DFT results

Calculations on the ligand transfer F* + Si(CH3)4 → CH3* + SiF(CH3)3, which hands CH3 to a top Si atom (originally bonded to 3 N and 1 F) on β-phase Si3N4(0001) with surface densities of 6.0 nm⁻² for fluorine and 6.0 nm⁻² for NH (1.50 nm² cell) with r²SCAN+rVV10 yield a bond length of the newly formed C–Si bond in the product state of 1.86 Å.
Calculations on the reaction Al(CH3)2* → AlCH3* + CH3* (decomposition of an adsorbed fragment; the group's CH3 moves to a surface Si atom that is three or more bonds from its site, and its Al atom bonds to a surface Si atom that is two bonds from its site) at the two atoms of one dimer (Si-Al(CH3)2 and Si-CH3) on otherwise adsorbate-free Si(001)-(2×1) (2.36 nm² cell) with r²SCAN+rVV10 (remark: a state with two lone dangling bonds may have a lower, spin-polarized form; the surface rearranged as it relaxed) yield a d(C-Si) of the new bond, product of 1.88 Å and a d(Al-Si) of the new bond, product of 2.47 Å.
Calculations on the reaction C3H8(g) → CH(CH3)2* + H* (dissociative adsorption; CH(CH3)2 goes to the Si atom and H to the C atom) at an atom of a step's edge and the lower terrace's nearest (bare Si and bare C) on 4H-polytype SiC, (000-1) surface with bilayer steps, remaining dangling bonds terminated by H (2.62 nm² cell) with r²SCAN+rVV10 yield a d(C-Si) of the new bond, product of 1.98 Å and a d(H-C) of the new bond, product of 1.09 Å.